DFT results

V3B2 in P4/mbm, (101) slab, 7.9 Å thick layer / r²SCAN / nearest-neighbor distance averaged over all atoms: 2.038 Å / extent of the slab's atomic coordinates along the surface normal: 7.259 Å / shortest nearest-neighbor distance: 1.741 Å
Al2Ni2Y in I4/mmm, (100) slab, 8.1 Å thick layer / r²SCAN / nearest-neighbor distance averaged over all atoms: 2.453 Å / extent of the slab's atomic coordinates along the surface normal: 6.467 Å / shortest nearest-neighbor distance: 2.308 Å
WSTe in Pm, free-standing 2D crystal, N = 2 layers / r2SCAN+D3(BJ) / nearest-neighbor distance averaged over all atoms: 2.505 Å / thickness d from the bottommost to the topmost atom: 10.48 Å / average interlayer spacing: 6.788 Å
Tl4InBr5 in I4/m, (110) surface, 14.6 Å film / HSE06 / nearest-neighbor distance averaged over all atoms: 3.166 Å / extent of the slab's atomic coordinates along the surface normal: 13.31 Å / shortest nearest-neighbor distance: 3.065 Å